Calculated properties

Task: estimate the r²SCAN result for Zr3NiRhCuAl3 [P-6].
Answer: principal component of the electric field gradient at the zirconium site 3.48 ×10²¹ V/m², asymmetry parameter of the electric field gradient at Zr 0.12, size of the Zr NMR quadrupolar coupling CQ 14.8 MHz, highest pure quadrupole resonance frequency of zirconium 4.43 MHz, principal component of the electric field gradient at the nickel site 2.50 ×10²¹ V/m² and asymmetry parameter of the electric field gradient at Ni 0.00

Q: What does r2SCAN+rVV10 give for Y3PTe2 [C2/m]?
A: The principal component of the electric field gradient at the phosphorus site is 0.13 ×10²¹ V/m² and the asymmetry parameter of the electric field gradient at P is 0.36.

Task: estimate the r²SCAN result for LaYPd2Ga2 [P-3m1].
Answer: principal component of the electric field gradient at the lanthanum site -5.10 ×10²¹ V/m², asymmetry parameter of the electric field gradient at La 0.00, size of the La NMR quadrupolar coupling CQ 25.4 MHz, highest pure quadrupole resonance frequency of lanthanum 5.44 MHz, principal component of the electric field gradient at the yttrium site 0.66 ×10²¹ V/m² and asymmetry parameter of the electric field gradient at Y 0.00

Q: What does r²SCAN give for AlAsTe [Pca21]?
A: The principal component of the electric field gradient at the aluminum site is 0.82 ×10²¹ V/m², the asymmetry parameter of the electric field gradient at Al is 0.44, the size of the Al NMR quadrupolar coupling CQ is 2.89 MHz, the highest pure quadrupole resonance frequency of aluminum is 0.838 MHz, the principal component of the electric field gradient at the arsenic site is 29.1 ×10²¹ V/m² and the asymmetry parameter of the electric field gradient at As is 0.02.

Q: What does r²SCAN give for K2TlAlF6 [R-3]?
A: The principal component of the electric field gradient at the aluminum site is 0.00 ×10²¹ V/m², the principal component of the electric field gradient at the fluorine site is 6.22 ×10²¹ V/m² and the asymmetry parameter of the electric field gradient at F is 0.07.

Task: estimate the r²SCAN result for BaLa2F8 [C2/m].
Answer: principal component of the electric field gradient at the barium site -27.6 ×10²¹ V/m², asymmetry parameter of the electric field gradient at Ba 0.15, size of the Ba NMR quadrupolar coupling CQ 157 MHz, highest pure quadrupole resonance frequency of barium 78.9 MHz, principal component of the electric field gradient at the lanthanum site -7.40 ×10²¹ V/m² and asymmetry parameter of the electric field gradient at La 0.03

Task: estimate the r²SCAN result for Na2RhP2 [P4/mbm].
Answer: principal component of the electric field gradient at the phosphorus site 5.15 ×10²¹ V/m² and asymmetry parameter of the electric field gradient at P 0.95

Task: estimate the r²SCAN result for MgSbF6 [R-3].
Answer: principal component of the electric field gradient at the magnesium site -0.144 ×10²¹ V/m², asymmetry parameter of the electric field gradient at Mg 0.03, size of the Mg NMR quadrupolar coupling CQ 0.691 MHz, highest pure quadrupole resonance frequency of magnesium 0.207 MHz, principal component of the electric field gradient at the antimony site -1.03 ×10²¹ V/m² and asymmetry parameter of the electric field gradient at Sb 0.02

Q: What does r²SCAN give for Y2ZnAl2 [Immm]?
A: The principal component of the electric field gradient at the yttrium site is 1.49 ×10²¹ V/m², the asymmetry parameter of the electric field gradient at Y is 0.98, the principal component of the electric field gradient at the zinc site is 1.67 ×10²¹ V/m², the asymmetry parameter of the electric field gradient at Zn is 0.97, the size of the Zn NMR quadrupolar coupling CQ is 4.92 MHz and the highest pure quadrupole resonance frequency of zinc is 1.31 MHz.

Task: estimate the r2SCAN+U result for RbV3F9 [P6/mmm].
Answer: principal component of the electric field gradient at the rubidium site 2.36 ×10²¹ V/m², asymmetry parameter of the electric field gradient at Rb 0.00, size of the Rb NMR quadrupolar coupling CQ 7.60 MHz, highest pure quadrupole resonance frequency of rubidium 3.80 MHz, principal component of the electric field gradient at the vanadium site -5.07 ×10²¹ V/m² and asymmetry parameter of the electric field gradient at V 0.31

Task: estimate the r²SCAN result for Ni4PdN [C2/c].
Answer: principal component of the electric field gradient at the nitrogen site -0.78 ×10²¹ V/m², asymmetry parameter of the electric field gradient at N 0.51, size of the N NMR quadrupolar coupling CQ 0.383 MHz and highest pure quadrupole resonance frequency of nitrogen 0.337 MHz

Task: estimate the r²SCAN result for Ca2IrC [P4/mmm].
Answer: principal component of the electric field gradient at the calcium site -7.47 ×10²¹ V/m², asymmetry parameter of the electric field gradient at Ca 0.67, size of the Ca NMR quadrupolar coupling CQ 7.37 MHz, highest pure quadrupole resonance frequency of calcium 1.50 MHz, principal component of the electric field gradient at the carbon site -5.45 ×10²¹ V/m² and asymmetry parameter of the electric field gradient at C 0.00

Q: What does r²SCAN give for CuAu5In2 [Pbam]?
A: The principal component of the electric field gradient at the copper site is 2.05 ×10²¹ V/m², the asymmetry parameter of the electric field gradient at Cu is 0.04, the size of the Cu NMR quadrupolar coupling CQ is 10.9 MHz, the highest pure quadrupole resonance frequency of copper is 5.45 MHz, the principal component of the electric field gradient at the indium site is 2.75 ×10²¹ V/m² and the asymmetry parameter of the electric field gradient at In is 0.44.

Task: estimate the r²SCAN result for Rb3Co(CN)6 [P21/c].
Answer: principal component of the electric field gradient at the cobalt site -0.77 ×10²¹ V/m², asymmetry parameter of the electric field gradient at Co 0.65, size of the Co NMR quadrupolar coupling CQ 7.85 MHz and highest pure quadrupole resonance frequency of cobalt 1.61 MHz

Task: estimate the r²SCAN result for SrNiPdAs2 [I4/mmm].
Answer: principal component of the electric field gradient at the strontium site -0.12 ×10²¹ V/m², asymmetry parameter of the electric field gradient at Sr 0.00, size of the Sr NMR quadrupolar coupling CQ 0.901 MHz, highest pure quadrupole resonance frequency of strontium 0.150 MHz, principal component of the electric field gradient at the nickel site -1.56 ×10²¹ V/m² and asymmetry parameter of the electric field gradient at Ni 0.00

Task: estimate the r²SCAN result for Fe2AlB2 [Cmmm].
Answer: principal component of the electric field gradient at the boron site -0.46 ×10²¹ V/m², asymmetry parameter of the electric field gradient at B 0.55, size of the B NMR quadrupolar coupling CQ 0.453 MHz and highest pure quadrupole resonance frequency of boron 0.237 MHz